Simulation summary

Within r²SCAN, for the best-conducting or the mean polarisation, RaTaO₃ in No. 221 is found to have an energy of the lowest-lying plasmon mode for the most conducting or the mean polarization of 2.21 eV.

Within r²SCAN+rVV10, for the best-conducting or the mean polarisation, Ga4Hf4N4S3 in P-3m1 (remark: above a zero of ε1 at 0.73 eV that is too damped to count) is found to have an energy of the lowest-lying plasmon mode for the most conducting or the mean polarization of 17.17 eV.

Within r²SCAN, for the best-conducting or the mean polarisation, CsCu₃Se₃ in No. 223 is found to have an energy of the lowest-lying plasmon mode for the most conducting or the mean polarization of 1.95 eV.

Ca₃Hf₂N₄ in No. 164 was studied in r²SCAN, for the best-conducting or the mean polarisation, where its energy of the lowest-lying plasmon mode for the most conducting or the mean polarization equals 1.66 eV.

Within r²SCAN, for the best-conducting or the mean polarisation, InTa₂Nb₆S₂₄ in No. 12 (remark: above a zero of ε1 at 2.75 eV that is too damped to count) is found to have an energy of the lowest-lying plasmon mode for the most conducting or the mean polarization of 21.03 eV.

Within r²SCAN, for the best-conducting or the mean polarisation, CoCu₆Ga₃ in No. 123 (remark: above a zero of ε1 at 4.57 eV that is too damped to count) is found to have an energy of the lowest-lying plasmon mode for the most conducting or the mean polarization of 15.26 eV.

rock salt LuTe in No. 225 was studied in r²SCAN+rVV10, for the best-conducting or the mean polarisation, where its energy of the lowest-lying plasmon mode for the most conducting or the mean polarization equals 2.66 eV.

Within r²SCAN, for the best-conducting or the mean polarisation, Pd₄ZnAl₃ in No. 123 (remark: above a zero of ε1 at 2.66 eV that is too damped to count) is found to have an energy of the lowest-lying plasmon mode for the most conducting or the mean polarization of 17.23 eV.

Within r²SCAN, for the best-conducting or the mean polarisation, SnTaSe₂ in No. 194 (remark: above a zero of ε1 at 2.40 eV that is too damped to count) is found to have an energy of the lowest-lying plasmon mode for the most conducting or the mean polarization of 19.23 eV.

Within r²SCAN, for the best-conducting or the mean polarisation, BaTeF in No. 129 is found to have an energy of the lowest-lying plasmon mode for the most conducting or the mean polarization of 3.12 eV.

Within r²SCAN, for the best-conducting or the mean polarisation, LiGa₃ in No. 136 is found to have an energy of the lowest-lying plasmon mode for the most conducting or the mean polarization of 13.25 eV.

Within r²SCAN, for the best-conducting or the mean polarisation, NbSiSe in No. 129 (remark: above a zero of ε1 at 1.12 eV that is too damped to count) is found to have an energy of the lowest-lying plasmon mode for the most conducting or the mean polarization of 19.93 eV.